Simulation summary

otherwise H-covered Si(001)-2×1, with its top layer of Ge, band of the wag of BH2 bonded to two Ge (one mode per cell) at the reacting site after the step B2H6(g) → BH3* + BH3(g) (at the two atoms of one dimer (bare Ge and bare Ge)), 2.4 nm² cell | rev-vdW-DF2 (remark: the product may have lower forms) | wave number (harmonic) 709 cm^-1